Computed values

In₅SnSe₆ (Cm), distant dopant pair by rMS-RPBEl (remark: doubtful: the average over energy may be far from the value at the Fermi level itself, and can even change the other way) -> average DOS within approximately ±0.4 eV of the Fermi level 0.158 states/eV per atom